GGA-PBE gives a two-dimensional crystal of Bi2SSeTe (remark: doubtful) a hole mass (harmonic mean over directions) of 0.450 m_e. r²SCAN predicts that Ta2Sc5LuO14 in C2 has a hole mass (harmonic mean over directions) of 1.820 m_e. GGA-PBEsol predicts that Al2Ga2InP5 in R3m has a lowest optical phonon at the zone centre (negative if imaginary) of 46.66 cm⁻¹. HSE06@PBE predicts that a neutral Se vacancy (site 6 of 6) in InGa3TeSe3 in P1 (32-atom cell) has a theoretical widest gap near the Fermi level of 0.674 eV and a theoretical gap between filled and empty levels of 0.674 eV.